First-principles data

At the DFT (r2SCAN) level, a lithium atom occupying a gallium lattice site adjacent to a tin atom occupying a gallium lattice site (LiGa–SnGa) in wurtzite gallium nitride (P63mc) (q = 0, point group C1) shows a ⟨d(Li–N)⟩ over 3 N neighbors of the defect Li of 1.979 angstrom and a total spin magnetic moment of 1 μB.